First-principles data

Fe [Fm-3m] by PBEsol → electronic density of states near the Fermi level (within about 0.2 eV) 1.631 states/eV per atom, average Fermi velocity 3.772 10⁵ m/s, spin polarization around the Fermi energy -8.82 %
CrCo2 [Cm], at 4 GPa by PBEsol → lattice constant a 8.930 Å, lattice parameter b 2.435 Å, cell length c 5.772 Å, mass density 9.276 g/cm3, nearest-neighbor distance averaged over all atoms 2.407 Å, d_min(Cr–first shell) 2.400 Å
ordered Ti3Te0.5S0.5 [Amm2], Amm2 order with 67% unlike pairs by r2SCAN → configurational energy relative to the ordered Amm2 structure containing 0% unlike pairs 6.651 meV/atom
MgGaSiN3 [Cc] by MACE-MPA-0 (machine-learned potential) → arithmetic mean of the Voigt and Reuss shear moduli 102.9 GPa, isotropic Young's modulus in the Voigt–Reuss–Hill (VRH) scheme 254.8 GPa, ν (Hill average) 0.238, longitudinal wave velocity of the polycrystalline aggregate 8.563 km s⁻¹, v_t (polycrystal) 5.021 km s⁻¹, Debye temperature from elastic constants 742.2 K